r2SCAN run on ZnGePAs (R3m), at 2 GPa finished: density of states within about 0.2 eV of the Fermi level = 0.041 states/eV per atom
r2SCAN+rVV10 run on MoCo2 (Cmcm, orthorhombic) finished: density of states within about 0.2 eV of the Fermi level = 1.007 states/eV per atom
HSE06 run on PtAg (R-3m, rhombohedral), cell parameters taken from PtPd finished: density of states within about 0.2 eV of the Fermi level = 0.292 states/eV per atom, mean Fermi velocity = 11.07 10⁵ m/s
vdW-DF2 run on PdSnTe4 (C2/m, monoclinic), cell parameters taken from PdSnSe4 finished: density of states within about 0.2 eV of the Fermi level = 0.510 states/eV per atom
LDA run on Nb4Mo3Ir (Pmmm, orthorhombic) finished: density of states within about 0.2 eV of the Fermi level = 0.611 states/eV per atom
r2SCAN run on ScRuCoIn (F-43m, cubic) finished: density of states within about 0.2 eV of the Fermi level = 0.921 states/eV per atom, mean Fermi velocity = 2.956 10⁵ m/s
PBEsol run on In5Al (C2/m, monoclinic) finished: density of states within about 0.2 eV of the Fermi level = 0.420 states/eV per atom, Drude plasma energy (mean over directions) = 10.59 eV, resistivity times mean free path, ρλ (mean over directions) = 6.845 10⁻¹⁶ Ω m²
WC run on Ir5Al4Ge (P4/mmm, tetragonal), uniaxial [110] strain of -1% finished: density of states within about 0.2 eV of the Fermi level = 0.313 states/eV per atom
r2SCAN run on MgLaNi2P2 (P-3m1, trigonal), (11-20) plane strained biaxially by -0.5% finished: density of states within about 0.2 eV of the Fermi level = 0.470 states/eV per atom, energy relative to the unstrained cell = 0.514 meV/atom, mean in-plane stress, positive in tension = -1.048 GPa
HSE06 run on TaPd2P2 (P-3m1, trigonal), cell parameters taken from ZrPd2P2 finished: density of states within about 0.2 eV of the Fermi level = 0.384 states/eV per atom
PBEsol run on Ti4CuAl3 (P4/mmm, tetragonal) finished: density of states within about 0.2 eV of the Fermi level = 0.809 states/eV per atom, shear modulus (Hill average) = 71.41 GPa, Young's modulus (Hill average) = 180.0 GPa, elastic constant C11 = 198.9 GPa, elastic constant C12 = 77.17 GPa, elastic constant C13 = 97.92 GPa
BLYP run on PdAuCuIn (Pmmm, orthorhombic) finished: density of states within about 0.2 eV of the Fermi level = 0.415 states/eV per atom, mean Fermi velocity = 7.313 10⁵ m/s
TM run on Zr3Mg2 (R-3m, rhombohedral) finished: density of states within about 0.2 eV of the Fermi level = 1.326 states/eV per atom
PBEsol+D3 run on AgTeF6 (Fm-3m, cubic), (111) plane strained biaxially by +0.8% finished: density of states within about 0.2 eV of the Fermi level = 0.169 states/eV per atom
r2SCAN run on Ta2W2CN3 (P3m1) finished: density of states within about 0.2 eV of the Fermi level = 0.243 states/eV per atom
WC run on MgHfPt2 (Fm-3m, cubic) finished: density of states within about 0.2 eV of the Fermi level = 0.472 states/eV per atom, mean Fermi velocity = 7.901 10⁵ m/s
r2SCAN+rVV10 run on MnP-type NiSi, uniaxial [001] strain of -2% finished: density of states within about 0.2 eV of the Fermi level = 0.231 states/eV per atom, energy relative to the unstrained cell = 2.249 meV/atom, uniaxial stress, positive in tension = -3.196 GPa
PBEsol run on CaCu4In (F-43m, cubic), uniaxial [001] strain of -1.5% finished: density of states within about 0.2 eV of the Fermi level = 0.475 states/eV per atom, energy relative to the unstrained cell = 1.149 meV/atom, uniaxial stress, positive in tension = -1.551 GPa
PBEsol run on In4AlAs2Bi3 (Imm2) finished: density of states within about 0.2 eV of the Fermi level = 0.068 states/eV per atom, shear modulus (Hill average) = 18.16 GPa, Young's modulus (Hill average) = 47.89 GPa, Poisson's ratio (Hill average) = 0.319, longitudinal speed of sound in a polycrystal = 3.254 km/s, transverse speed of sound in a polycrystal = 1.678 km/s
r2SCAN+SOC run on MgTi2Ir (Fm-3m, cubic) finished: density of states within about 0.2 eV of the Fermi level = 0.898 states/eV per atom, mean Fermi velocity = 2.218 10⁵ m/s
optPBE-vdW run on SrCaAu2Ga2 (P-3m1, trigonal) finished: density of states within about 0.2 eV of the Fermi level = 0.550 states/eV per atom
r2SCAN run on MgGa2 (P-62m, hexagonal) finished: density of states within about 0.2 eV of the Fermi level = 0.372 states/eV per atom, Drude plasma energy (mean over directions) = 9.353 eV, Drude plasma energy (in the basal plane) = 9.073 eV, Drude plasma energy (along c) = 9.888 eV, resistivity times mean free path, ρλ (mean over directions) = 7.510 10⁻¹⁶ Ω m², resistivity times mean free path, ρλ (in the basal plane) = 8.091 10⁻¹⁶ Ω m²
HSE06 run on MgYZn4 (P6/mmm, hexagonal) finished: density of states within about 0.2 eV of the Fermi level = 0.371 states/eV per atom
AM05 run on VMnRu2 (P4/mmm, tetragonal) finished: density of states within about 0.2 eV of the Fermi level = 0.649 states/eV per atom, mean Fermi velocity = 3.534 10⁵ m/s, spin polarisation near the Fermi level = 20.66 %, largest spin moment on one atom = 3.008 μB